Simulation summary

r2SCAN+SOC predicts that Ti3VWC5 [R3m] has a density of states within about 0.4 eV of the Fermi level of 0.350 states/eV per atom.

PBEsol predicts that a Br<sub>P</sub> center (next to 3 Hf and 3 Zr) in Zr<sub>3</sub>HfSb<sub>2</sub>P<sub>2</sub> [P3m1] (on 1 of 8 sublattice sites) has a density of states within about 0.4 eV of the Fermi level of 0.293 states/eV per atom.

mBEEF predicts that InAl<sub>2</sub>Cu<sub>3</sub>Y<sub>3</sub> [Amm2] has a density of states within about 0.4 eV of the Fermi level of 0.490 states/eV per atom.

LDA gives a N<sub>B</sub> center in Pt<sub>3</sub>CaB [P-6m2] (on 1 of 6 sublattice sites) a density of states within about 0.4 eV of the Fermi level of 0.308 states/eV per atom.

PBEsol predicts that Ag3GeS4 [Pmn21] has a density of states within about 0.4 eV of the Fermi level of 0.558 states/eV per atom.

r2SCAN gives Fe substituting for Mn (site 2 of 4) in Mn13Si3 [Pm-3m] (1 in 26) (remark: doubtful) a density of states within about 0.4 eV of the Fermi level of 0.623 states/eV per atom, a spin polarisation near the Fermi level of 89.33 %, a net spin moment of the cell of 15 μB and a largest spin moment on one atom of 3.613 μB.

PBEsol predicts that Nb5SnGe2 [Fmmm] has a density of states within about 0.4 eV of the Fermi level of 0.458 states/eV per atom.

r2SCAN+SOC gives a neutral Sb<sub>In</sub> center in InAgAu<sub>2</sub>Sb [P3m1] (supercell of 30 atoms) a density of states within about 0.4 eV of the Fermi level of 0.375 states/eV per atom.

LDA predicts that a Mo<sub>Pt</sub> center in PtTe [R-3m] (on 1 of 14 sublattice sites) has a density of states within about 0.4 eV of the Fermi level of 0.481 states/eV per atom.

LDA predicts that a Ta<sub>Ca</sub> center in GaPd<sub>3</sub>Ca<sub>2</sub> [R-3m] (Ta doping level: 12.5%) has a density of states within about 0.4 eV of the Fermi level of 0.513 states/eV per atom.

LDA gives Nb3Ni2 [I4/mmm] a density of states within about 0.4 eV of the Fermi level of 0.993 states/eV per atom.

HSE06 gives Ag<sub>3</sub>Pt<sub>5</sub> [Cmmm] a density of states within about 0.4 eV of the Fermi level of 0.557 states/eV per atom.

HSE06 predicts that a neutral Ge vacancy (next to 2 Ge, 4 Ir and 2 Ni) in IrNiGe2 [Pmc21] (32-atom cell) has a density of states within about 0.4 eV of the Fermi level of 0.255 states/eV per atom.

PBEsol predicts that VTi<sub>2</sub>Hf<sub>2</sub>N<sub>5</sub> [R-3m] has a density of states within about 0.4 eV of the Fermi level of 0.477 states/eV per atom.

r2SCAN predicts that Na substituting for Hf (6-fold site) in Hf3Si2 [P4/mbm] (1 in 18) has a density of states within about 0.4 eV of the Fermi level of 0.583 states/eV per atom.

PBEsol gives ZnRh<sub>3</sub>Hf<sub>4</sub> [I4/mmm] a density of states within about 0.4 eV of the Fermi level of 0.738 states/eV per atom.